Simulation summary

Compound	Space group	Case	Theory	Remark	Result
beta-Si3N4	P63/m	Y on Si's site, charge -1, no free-carrier scattering, 1e20 defects/cm³	HSE06 (partly with r²SCAN force constants) + T-matrix and Boltzmann transport	the same calculation in r2SCAN missed its lab check on dopants that give free carriers; the defect's scattering is probably a little low; this method makes the pure crystal's conductivity far too high	mean phonon-defect scattering rate from the force-constant change alone (2 THz) 3.8 ns⁻¹; mean phonon-defect scattering rate from the force-constant change alone (3 THz) 55 ns⁻¹; mean phonon-defect scattering rate from the force-constant change alone (4 THz) 210 ns⁻¹; mean phonon-defect scattering rate from the force-constant change alone (6 THz) 260 ns⁻¹; mean phonon-defect scattering rate from the force-constant change alone (8 THz) 190 ns⁻¹; mean phonon-defect scattering rate from the force-constant change alone (12 THz) 140 ns⁻¹
4H-carborundum	-	indium substitutional on carbon, 4H, C(h) site, charge state +1, 2 unpaired electrons, free-carrier scattering neglected, defect concentration 1×10²⁰ cm⁻³	r²SCAN + T-matrix and Boltzmann transport	this method missed its lab check on dopants that give free carriers; the defect's scattering is probably a little low; leaves out scattering by the defect's spin or reorientation	mean phonon-defect scattering rate from the force-constant change alone (2 THz) 0.73 ns⁻¹; mean phonon-defect scattering rate from the force-constant change alone (3 THz) 4.2 ns⁻¹; mean phonon-defect scattering rate from the force-constant change alone (4 THz) 17 ns⁻¹; mean phonon-defect scattering rate from the force-constant change alone (6 THz) 320 ns⁻¹; mean phonon-defect scattering rate from the force-constant change alone (8 THz) 230 ns⁻¹; mean phonon-defect scattering rate from the force-constant change alone (12 THz) 140 ns⁻¹
AlN (aluminium nitride)	-	tungsten substitutional on aluminum, charge state +1, 2 unpaired electrons, free-carrier scattering neglected, defect concentration 1 × 10²⁰ cm⁻³	HSE06 (partly with r²SCAN force constants) + T-matrix and Boltzmann transport	the same calculation in r2SCAN missed its lab check on dopants that give free carriers; the defect's scattering is probably a little low; leaves out scattering by the defect's spin or reorientation	mean phonon-defect scattering rate from the force-constant change alone (2 THz) 0.77 ns⁻¹; mean phonon-defect scattering rate from the force-constant change alone (3 THz) 5.4 ns⁻¹; mean phonon-defect scattering rate from the force-constant change alone (4 THz) 35 ns⁻¹; mean phonon-defect scattering rate from the force-constant change alone (6 THz) 74 ns⁻¹; mean phonon-defect scattering rate from the force-constant change alone (8 THz) 71 ns⁻¹; mean phonon-defect scattering rate from the force-constant change alone (12 THz) 48 ns⁻¹
beta-Ga2O3	C2/m	Fe on Ga's site, octahedral Ga site, neutral, 5 unpaired electrons, 1e20 defects/cm³	r²SCAN + T-matrix and Boltzmann transport	this method missed its lab check; leaves out scattering by the defect's spin or reorientation; the change in the bonds probably reaches beyond the atoms calculated; the longest shear waves are probably too slow	mean phonon-defect scattering rate from the force-constant change alone (1 THz) 0.010 ns⁻¹
C	Fd-3m	Au on C's site, neutral, 3 unpaired electrons, 1e20 defects/cm³	r²SCAN + T-matrix and Boltzmann transport	this method missed its lab check; leaves out scattering by the defect's spin or reorientation	mean phonon-defect scattering rate from the force-constant change alone (4 THz) 0.22 ns⁻¹; mean phonon-defect scattering rate from the force-constant change alone (6 THz) 1.2 ns⁻¹; mean phonon-defect scattering rate from the force-constant change alone (8 THz) 4.3 ns⁻¹; mean phonon-defect scattering rate from the force-constant change alone (12 THz) 60 ns⁻¹; mean phonon-defect scattering rate from the force-constant change alone (16 THz) 170 ns⁻¹; mean phonon-defect scattering rate from the force-constant change alone (24 THz) 100 ns⁻¹
α-aluminium oxide	R-3c, No. 167	phosphorus substitutional on aluminum, 1×10²⁰ cm⁻³ defects in the -2 charge state, P displaced from the lattice site on relaxation, without phonon–carrier scattering	r²SCAN + T-matrix and Boltzmann transport	this method missed its lab check on dopants that give free carriers; the defect's scattering is probably a little low	mean phonon-defect scattering rate from the force-constant change alone (2 THz) 2.4 ns⁻¹; mean phonon-defect scattering rate from the force-constant change alone (3 THz) 14 ns⁻¹; mean phonon-defect scattering rate from the force-constant change alone (4 THz) 78 ns⁻¹; mean phonon-defect scattering rate from the force-constant change alone (6 THz) 290 ns⁻¹; mean phonon-defect scattering rate from the force-constant change alone (8 THz) 260 ns⁻¹; mean phonon-defect scattering rate from the force-constant change alone (12 THz) 240 ns⁻¹